Computed values

Crystal; Space group; Case; Method; Remark; Result; experimental value
LiYS2; R-3m; -; DFT-HSE06; -; calculated band gap 2.90 eV; -
gamma-Ag₂WO₄; Fd3̄m; -; DFT-HSE06; -; energy of formation -1.26 eV/atom; Ag2WO4 (phase not stated): formation enthalpy -221.2 kcal/mol (298 K)
Ca₃Co₄Si₄; I4̄3m; -; DFT-r2SCAN; -; energy of formation -0.51 eV/atom; -
CaLaSn₂; Amm2; -; DFT-r2SCAN; -; energy of formation -0.82 eV/atom; -
Ga₄SnSb₂Se; I4̄2m; -; DFT-r2SCAN; -; lattice thermal conductivity in its best direction at 300 K by the Boltzmann equation in r2SCAN 10.34 W/(m K); -
B8 AlP; -; -; DFT-HSE06; "without scattering by electrons; metallic, and in good metals electrons carry most of the heat; the lattice part leaves out scattering by electrons, so may be too high"; "electronic thermal conductivity by Wiedemann Franz at 300 K (r2SCAN) 21.00 W/(m K); lattice thermal conductivity along a at 300 K by the Boltzmann equation in HSE06 6.80 W/(m K); lattice thermal conductivity along b at 300 K by the Boltzmann equation in HSE06 6.80 W/(m K); lattice thermal conductivity along c at 300 K by the Boltzmann equation in HSE06 9.37 W/(m K); mean lattice thermal conductivity with one isotope of each element at 300 K by the Boltzmann equation in HSE06 7.65 W/(m K); lattice thermal conductivity in its best direction at 300 K by the Boltzmann equation in HSE06 9.37 W/(m K)"; AlP (zincblende, F-43m): thermal conductivity 90 W/(m K)
LiSb₂Te₄; R3̄m; -; r²SCAN+rVV10; -; "plasma frequency along a 3.35 eV; plasma frequency along b 3.35 eV; plasma frequency along c 2.27 eV; highest plasma frequency of any direction 3.35 eV"; -
Tb₅BiTe₅; C2/m; -; r²SCAN+rVV10; 4f moments left out; net moment 0.00 μB/atom; -
CsErCdTe₃; Cmcm; (010) surface plane; DFT-r2SCAN; may be polar; surface energy 0.55 J/m2; -
YSbS3; P21/m; -; r²SCAN+D4; -; energy of formation -1.32 eV/atom; -
Ti₄WIr₃; Im3̄m; -; DFT-PBEsol; -; "logarithmic mean energy of the phonons that couple, with spin-orbit coupling 14.0 meV; London penetration depth without defects, with spin-orbit coupling 68 nm; coherence length without defects, with spin-orbit coupling 59 nm; spread of the superconducting gap over the Fermi surface, with spin-orbit coupling 60 %; product of λ and the phonons' mean square energy, with spin-orbit coupling 236 meV²"; -
BeAl₂SiN₄; I4̄2m; -; r²SCAN+rVV10; -; lattice thermal conductivity in its best direction at 300 K by the Boltzmann equation in r2SCAN 128.43 W/(m K); -
CaSn₂O₅; Pbam; -; r²SCAN with independent particles and HSE06's gap, at 589 nm; -; "birefringence at 589 nm, if that lies below the direct gap 0.070; refractive index at 589 nm, if that lies below the direct gap 1.90"; -
CdSe₂O₅; C2/c; -; DFT-r2SCAN; -; net moment 0.00 μB/atom; -
15R-ZnS; -; -; DFT-r2SCAN; -; bulk modulus 78 GPa; ZnS (sphalerite, F-43m): bulk modulus 77.1 GPa (298 K, adiabatic, from single-crystal constants)
LuPtAl; P6̄2m; -; Eliashberg theory (on r²SCAN's linear response, with PBEsol's spin-orbit correction); -; "Sommerfeld coefficient γ in r2SCAN, with any correction for spin-orbit coupling 4.48 mJ/(mol K²); superconducting temperature by anisotropic Eliashberg theory in r2SCAN, with any correction for spin-orbit coupling 0.1 K; electron-phonon coupling λ 0.36; superconducting temperature by isotropic Eliashberg theory 0.0 K; product of λ and the phonons' mean square energy in r2SCAN, with any correction for spin-orbit coupling 97 meV²; logarithmic mean energy of the phonons that couple in r2SCAN, with any correction for spin-orbit coupling 11.9 meV"; -